Task: estimate the PBEsol ΔSCF on r²SCAN+rVV10 geometries result for a C atom (in C4H12HfN2; bonded to 3 H and N; one of 4 alike) of the adsorbed product of the step N-H* + N-Hf(NMe2)3* → (N)2Hf(NMe2)2* + HNMe2 (earlier: Hf(NMe2)4 binds at N-H and loses NMe2 as HNMe2) on β-Si3N4(0001) (6.0 NH2/nm², 6.0 NH/nm²) (coverage = 0.67/nm2) (remark: not checked against measurements; the product may have lower forms).
Answer: C 1s XPS chemical shift vs. C bonded to 3 H and one N in gaseous tetrakis(dimethylamido)hafnium -1.23 eV

Task: estimate the HISS + transition-state theory with r²SCAN prefactors result for H interstitial in 5:1:3 (In:Ga:Zn) amorphous In-Ga-Zn oxide (S3 (168-atom structural model)) (remark: a learned potential made the glass; the activation energy is too high, to judge by measurements).
Answer: log10 of the defect diffusivity in cm²/s, charge +1, 100 °C -20.2, log10 of the defect diffusivity in cm²/s, charge +1, 200 °C -16.3, log10 of the defect diffusivity in cm²/s, charge +1, 300 °C -13.8 and log10 of the defect diffusivity in cm²/s, charge +1, 400 °C -12.1

Task: estimate the r²SCAN+rVV10 result for AlCl3 adsorbed on Ge(111), with one H on each top Ge atom (coverage 0.80 per nm², intact) (remark: not checked against measurements; counts from the monomer, though the vapour can be largely dimers).
Answer: ΔE_ads (negative means binding) -0.72 eV

Task: estimate the PBE0-D3(BJ)/SMD//B3LYP-D4 with 12 explicit outer waters result for the aqueous half-reaction [Ru(OH)4(H2O)2] + H⁺ + e⁻ ⇌ [Ru(OH)3(H2O)3] (remark: the method's mean absolute error on like measurements is 0.19 V).
Answer: standard-state reduction potential referenced to SHE 0.53 V

Q: What does HSE06 on r²SCAN geometries give for a Zn atom (bonded to 4 O at 1.89 to 2.01 Å) in low-density amorphous InGaZnO4 (5.53 g/cm³) (non-defective cell, melt-quench realization 4) (remark: such values missed their lab check; a learned potential made the glass)?
A: The nuclear quadrupole coupling constant C_Q of ⁶⁷Zn is -20.1 MHz.

Q: What does r²SCAN+rVV10 give for monoclinic (P21/c) HfO2 with Zr on 75% of the cation sites, with the dopants filling adjacent cation planes in turn, normal to the polar phase's b axis (stress-free, Zr24Hf8O64 cell)?
A: The minimum pseudocubic lattice parameter is 5.118 Å, the intermediate pseudocubic lattice parameter is 5.220 Å and the longest pseudocubic lattice parameter is 5.281 Å.

Task: estimate the ωB97X-D3(BJ) result for gaseous Te(NMe2)(OH)⁻ (doublet, anion of: (dimethylamido)(hydroxo)tellurium).
Answer: Hirshfeld partial charge on tellurium -0.16 e, net charge on the dimethylamino ligand from Hirshfeld population analysis -0.42 e, Hirshfeld charge on the hydroxyl group -0.42 e, Hirshfeld ρs(Te) 0.63, Hirshfeld spin population of the NMe2 group 0.23 and Hirshfeld spin on the coordinated OH group 0.14

Task: estimate the ωB97M-V//ωB97X-D3(BJ) result for gaseous TiF(OH)3 (name: fluorotrihydroxotitanium) (remark: not checked against measurements).
Answer: vertical IP 12.08 eV, adiabatic IP 10.85 eV, AEA 0.75 eV and anion vertical electron detachment energy (VEDE) 1.66 eV

Q: What does scalar-relativistic r²SCAN give for an isolated pair of neutral Y and Bi atoms (lowest electronic state found, spin-unrestricted)?
A: The Nα − Nβ at R = 0.35 Å is 0.00, the Nα − Nβ at R = 0.4 Å is 2, the Nα − Nβ at R = 0.45 Å is 6, the Nα − Nβ at R = 0.5 Å is 4, the Nα − Nβ at R = 0.6 Å is 2 and the Nα − Nβ at R = 0.7 Å is 2.

Q: What does transition-state theory on r²SCAN+rVV10 give for the reaction MoF6 → MoF5* + F* at a full inhibitor layer of butylphosphonic acid (bound by BuPO3H2 + OH* → PC4H10O3* + H2O; 5.4 per nm²), less one molecule per cell, on non-crystalline Al2O3 with 7.2 surface OH groups per square nanometer (in-plane cell area 1.11 nm², pressure of the gas 10 Pa) (remark: not checked against measurements; a higher saddle may lie on the way; an unconfirmed saddle; one patch of a glass that a learned potential made; the reference layer relaxed to a lower form; the slab has a lower form; with estimated vibrations)?
A: The log10 of the prefactor of the reaction from the adsorbed state in s⁻¹ at 400 °C is 10.3 and the log10 k_fwd (k_fwd in s⁻¹, adsorbed reactant) at 400 °C is 2.7.

Task: estimate the ωB97M-V/SMD//B3LYP-D4 result for the reaction of Si(NH2)3-N(SiH3)2 (Si3N4 cluster model) with two HF in water to break the Si–N bond (reactants plus 3 explicit H2O, preformed etchant complex conc. 1 M, associative mechanism) (remark: this method missed its lab check).
Answer: Gibbs energy ΔG at 25 °C of the third intermediate (an adduct) referenced to infinitely separated reactants -101.6 kJ mol⁻¹, G_rel of the 4th TS (2 hydrogen transfers, 25 °C, zero at separated reactants) -22.0 kJ mol⁻¹, relative Gibbs energy of intermediate 4 (adduct, 25 °C, separated reactants taken as zero) -37.2 kJ mol⁻¹, relative free energy ΔG of the Si–N bond-breaking transition state TS5 at 25 °C (separated reactants taken as zero) -32.3 kJ mol⁻¹ and Gibbs free energy of the product complex relative to the separated reactants at 25 °C -109.2 kJ mol⁻¹

Task: estimate the PBEsol result for an isolated Pt adatom on one pseudomorphic Pt layer grown on Ru(0001) (remark: not checked against measurements; the added element's arrangement is assumed).
Answer: ΔE_hop, easy direction 0.182 eV